Crystal  Space group  System  Functional  Mean NN distance [Å]  Distance between the outermost atomic planes [Å]  a-axis lattice constant [Å]  b lattice parameter [Å]
HfSeTe  Cm  freestanding sheet, 1-layer slab  PBE+D3(BJ)  2.733  3.704  3.801  13.23